{"compound": "Sr₃Rh₄Cu₂", "space_group": "No. 12", "method": "r2SCAN", "Rh–Rh nearest-neighbor distance [Å]": 2.50, "closest Rh–Cu contact distance [Å]": 2.56, "closest Sr–Rh contact distance [Å]": 2.87, "closest Sr–Cu contact distance [Å]": 3.12}
{"compound": "Ba₂YbAmO₆", "space_group": "No. 12", "method": "r2SCAN", "closest Am–O contact distance [Å]": 2.13, "closest Yb–O contact distance [Å]": 2.21, "closest Ba–O contact distance [Å]": 2.73}